DFT results

SnSe2/Ga2Se3 heterobilayer with polar α-In2Se3-type Ga2Se3, SnSe2 (1×1) on the four-coordinate face of the polar monolayer (1×1), the latter strained to match and polarized toward the interface by rev-vdW-DF2 (remark: not checked against measurements; rough, as the gap is nearly or fully closed) → electrostatic potential difference (top vacuum minus bottom vacuum) 0.767 V
B-doped InP (F-43m, 6.1×10²⁰ cm⁻³, 3.12% of In sites substituted), periodically repeated neutral impurity, at the pure host's r2SCAN+rVV10 lattice constants, SOC not included by TASK on r2SCAN geometries (remark: not checked against measurements) → impurity scattering potential for electrons (rms matrix element times cell volume) at q = 0.93 Å⁻¹ and 0.90 eV from the conduction band edge 280 eV Å³